Computed values

| Formula | Case | Functional | Remark | Open-circuit longitudinal sound velocity along the c axis [km s⁻¹] |
|---|---|---|---|---|
| wurtzite AlN with Y on 16.7% of the cation sites, with the dopants filling adjacent basal planes in turn | stress-free, Al40Y8N48 cell | HSE | - | 9.40 |
| wurtzite-type GaN with lithium substituted on 4.17% and phosphorus on 4.17% of the cation sites | zero pressure, one Ga44Li2P2N48 SQS | HSE | not checked against measurements | 8.11 |
| wurtzite Al0.67Sc0.33N with Mg on 2.08% of the cation sites and Hf on 2.08% of the cation sites | stress-free, one quasi-random Al30Sc16HfMgN48 cell | r2SCAN+rVV10 | - | 8.48 |
| boron-doped wurtzite AlN (16.7% of cation sites) | film orientation (0001), +1% biaxial strain, Al40B8N48 simulation cell, one quasi-random structure | GGA-PBEsol | not checked against measurements | 10.86 |
| zinc-doped wurtzite BeO (8.33% of cation sites) | zero pressure, one Be44Zn4O48 SQS | GGA-PBEsol | not checked against measurements | 11.25 |
| wurtzite GaN with Ca on 6.25% of the cation sites and compensating vacancies on 2.08% of the N sites | stress-free, one quasi-random Ga45Ca3N47 cell | HSE | not checked against measurements | 7.70 |
| wurtzite Al0.75Sc0.25N with Ca on 2.08% of the cation sites and Hf on 2.08% of the cation sites | stress-free, one quasi-random Al34Sc12HfCaN48 cell | GGA-PBEsol | - | 8.64 |
| GaN (wurtzite, P6_3mc) | (0001) film, biaxial in-plane strain of 0% | r²SCAN | not checked against measurements | 8.14 |
| wurtzite AlN with Sr on 12.5% of the cation sites and Zr on 12.5% of the cation sites | stress-free, one quasi-random Al36Sr6Zr6N48 cell | r²SCAN | - | 8.37 |
| wurtzite GaN with Li on 2.08% of the cation sites and Hf on 4.17% of the cation sites | stress-free, one quasi-random Ga45Hf2LiN48 cell | HSE | not checked against measurements | 7.69 |
| wurtzite-type Al0.67Sc0.33N with zinc substituted on 4.17% and hafnium on 4.17% of the cation sites | zero pressure, one Al28Sc16Hf2Zn2N48 SQS | DFT-LDA | - | 7.73 |
| wurtzite-type AlN with boron substituted on 4.17% and lanthanum on 4.17% of the cation sites | zero pressure, one Al44B2La2N48 SQS | GGA-PBEsol | - | 10.18 |
| wurtzite-type GaN with magnesium substituted on 8.33% and hafnium on 8.33% of the cation sites | film orientation (0001), +2% biaxial strain, Ga40Mg4Hf4N48 simulation cell, one quasi-random structure | r2SCAN+rVV10 | not checked against measurements | 7.08 |
| wurtzite AlN with Ca on 16.7% of the cation sites and Si on 16.7% of the cation sites | (0001) film at +1% biaxial strain, one quasi-random Al32Ca8Si8N48 cell | r²SCAN | not checked against measurements | 9.56 |
| strontium-doped wurtzite ZnO (25% of cation sites) | zero pressure, one Zn36Sr12O48 SQS | GGA-PBEsol | not checked against measurements | 5.40 |
| wurtzite Al0.83Sc0.17N with Gd on 16.7% of the cation sites | stress-free, one quasi-random Al32Sc8Gd8N48 cell | GGA-PBEsol | - | 7.45 |
| lanthanum-doped wurtzite Al0.67Sc0.33N (16.7% of cation sites) | zero pressure, one Al24Sc16La8N48 SQS | GGA-PBEsol | - | 7.10 |
| wurtzite-type GaN with magnesium substituted on 8.33% and zirconium on 8.33% of the cation sites | zero pressure, one Ga40Mg4Zr4N48 SQS | HSE | not checked against measurements | 7.63 |
| wurtzite GaN with Ca on 16.7% of the cation sites and Sn on 16.7% of the cation sites | stress-free, one quasi-random Ga32Ca8Sn8N48 cell | GGA-PBEsol | not checked against measurements; the gap is narrow, which makes responses unsure | 6.70 |
| wurtzite-type GaN with calcium substituted on 8.33% and titanium on 8.33% of the cation sites | zero pressure, one Ga40Ca4Ti4N48 SQS | r2SCAN+rVV10 | not checked against measurements | 7.55 |
| wurtzite-type AlN with magnesium substituted on 16.7% and zirconium on 16.7% of the cation sites | zero pressure, one Al32Mg8Zr8N48 SQS | HSE | - | 8.68 |
| wurtzite AlN with Be on 16.7% of the cation sites and Hf on 16.7% of the cation sites | stress-free, one quasi-random Al32Be8Hf8N48 cell | DFT-LDA | - | 7.83 |
| wurtzite GaN with Sc on 33.3% of the cation sites, with the dopants filling whole columns along c | stress-free, Ga32Sc16N48 cell | GGA-PBEsol | not checked against measurements | 7.12 |
| wurtzite Al0.67Sc0.33N with Mg on 18.8% of the cation sites and compensating vacancies on 6.25% of the N sites | zero pressure, one Al23Sc16Mg9N45 SQS | HSE | - | 7.71 |
| wurtzite GaN with Ge on 18.8% of the cation sites and compensating vacancies on 6.25% of the cation sites | stress-free, one quasi-random Ga36Ge9N48 cell | r2SCAN+rVV10 | not checked against measurements | 7.83 |
| wurtzite Al0.67Sc0.33N with As on 2.08% of the anion sites | stress-free, one quasi-random Al32Sc16N47As cell | DFT-LDA | - | 8.53 |
| wurtzite-type GaN with magnesium substituted on 16.7% and silicon on 16.7% of the cation sites | film orientation (0001), -2% biaxial strain, Ga32Mg8Si8N48 simulation cell, one quasi-random structure | r2SCAN+rVV10 | not checked against measurements | 8.75 |
| wurtzite-type AlN with zinc substituted on 8.33% and silicon on 8.33% of the cation sites | film orientation (0001), +3% biaxial strain, Al40Zn4Si4N48 simulation cell, one quasi-random structure | DFT-LDA | not checked against measurements | 9.78 |
| scandium-doped wurtzite AlN (29.2% of cation sites) | zero pressure, one Al34Sc14N48 SQS | DFT-LDA | - | 8.88 |
| wurtzite GaN with Ca on 8.33% of the cation sites and Hf on 8.33% of the cation sites | (0001) film at +2% biaxial strain, one quasi-random Ga40Ca4Hf4N48 cell | DFT-LDA | not checked against measurements | 6.78 |
| wurtzite Al0.75Sc0.25N with Mg on 6.25% of the cation sites and compensating vacancies on 2.08% of the N sites | zero pressure, one Al33Sc12Mg3N47 SQS | DFT-LDA | - | 8.80 |
| wurtzite GaN with Be on 12.5% of the cation sites and compensating vacancies on 4.17% of the N sites | zero pressure, one Ga42Be6N46 SQS | r²SCAN | not checked against measurements | 8.10 |